Calculated properties

We ran r2SCAN on ThCoGe2Si in I4mm and found that its total magnetic moment per atom is 0.00 μ_B/atom.
When Nb5Ga3 in I4/mcm is calculated with PBEsol, the total magnetic moment per atom is 0.00 μ_B/atom.
When Th2ZrRh3Sn3 in Amm2 is calculated with PBEsol, the total magnetic moment per atom is 0.00 μ_B/atom.
When Cd4Al6O12Te in I-43m is calculated with r2SCAN, the total magnetic moment per atom is 0.00 μ_B/atom.
When KTeF5 in Pbcm is calculated with r2SCAN, the total magnetic moment per atom is 0.00 μ_B/atom.
We ran r2SCAN on InMoN2 in P-6m2 and found that its total magnetic moment per atom is 0.00 μ_B/atom.
When Ru2GeSi in Fm-3m is calculated with r2SCAN, the total magnetic moment per atom is 0.00 μ_B/atom.
When Li5Si2BO8 in Pc is calculated with r2SCAN, the total magnetic moment per atom is 0.00 μ_B/atom.